Simulation summary

Calculations on ZnPtS<sub>2</sub> (P-42c) with the learned potential PET-MAD, at its own relaxed structure and not DFT's yield an equilibrium volume predicted by a machine-learned interatomic potential of 17.58 A^3/atom, a MLIP formation energy (MLIP-relaxed structures) of -0.592 eV per atom and a MLIP energy above competing phases (MLIP-relaxed structures) of 176 meV/atom.
With r²SCAN, we obtain for Cu2GaGe (P21/m) (no spin) a volume of 16 A^3/atom.
With r2SCAN+rVV10, we obtain for Pd<sub>2</sub>SeS (C2/c) a volume of 18 A^3/atom.
Calculations on Cr<sub>3</sub>IrS<sub>6</sub> (R-3) with HSE yield a calculated min. direct gap of 1.66 eV.
Calculations on Ca3SnO4 (P21/m) with r²SCAN yield an E<sub>form</sub> of -2.7 eV per atom.
With r2SCAN+U, we obtain for CoInO<sub>3</sub> (P31c) (no spin) a volume of 11 A^3/atom.
Calculations on Ti<sub>2</sub>Co<sub>3</sub>RhIn<sub>2</sub> (P4/nmm) with r²SCAN yield a mass per unit volume of 8.72 g/cm3, an E<sub>hull</sub> (compound itself excluded from the hull) of 4 meV/atom, a crystal binding energy relative to isolated atoms of 4.62 eV per atom and a density of states at the Fermi level of 0.29 per eV per atom.
With r²SCAN, we obtain for Zr<sub>2</sub>GeO<sub>6</sub> (I4<sub>1</sub>/a) a mass per unit volume of 5.98 g/cm3, an E<sub>hull</sub> (compound itself excluded from the hull) of 16 meV/atom and a crystal binding energy relative to isolated atoms of 6.69 eV per atom.